Simulation summary

At the r²SCAN level, Li₂PbCeSe₄ in P2/m shows a calculated band gap of 0.27 eV.
At the r2SCAN+rVV10 level, RbK₂LaCl₆ in R3 shows a mean Bader charge (Rb) of 0.87 e, a mean Bader charge (K) of 0.87 e, a mean Bader charge (La) of 2.12 e and a mean Bader charge (Cl) of -0.79 e.
According to r²SCAN, GdCoSi in P4/nmm has an electrons per atom (filled shells, Gd 5d) of 2.3, a band centre from the Fermi level (filled shells, Gd 5d) of -2.18 eV, an electrons per atom (filled shells, Gd 4f) of 7.0, a band centre from the Fermi level (filled shells, Gd 4f) of -4.98 eV, an electrons per atom (filled shells, Co 3d) of 8.0 and a band centre from the Fermi level (filled shells, Co 3d) of -2.08 eV.
According to r²SCAN, SrBi2PuO8 in Cmmm has a sizes of spin moments (with spin-orbit coupling, Pu) of 1.16 μB.
According to r²SCAN, NaH2PO4·H2O in Pna21 has an electrons per atom (filled shells, H 1s) of 0.4, a band centre from the valence band top (filled shells, H 1s) of -6.54 eV, an electrons per atom (filled shells, P 3p) of 1.1, a band centre from the valence band top (filled shells, P 3p) of -4.89 eV, an electrons per atom (filled shells, O 2p) of 5.0 and a band centre from the valence band top (filled shells, O 2p) of -2.69 eV.
According to r2SCAN shifted to the HSE06 gap, Na2S3 in C2/c has a refractive index at 589 nm (at 37° from c) of 1.85, a refractive index at 589 nm (along b) of 2.16 and a refractive index at 589 nm (at 48° from a) of 2.51.
At the r²SCAN level, Mg2NiPdAs2 in Ibam shows an interband ε2 (3 eV) of 11 and an interband ε2 (5 eV) of 8.4.
At the r²SCAN level, BaMg₂Zn₃ in Cmcm (remark: elastically unstable) shows an elastic constant (C44) of 21.1 GPa, an elastic constant (C55) of -1.8 GPa and an elastic constant (C66) of 31.7 GPa.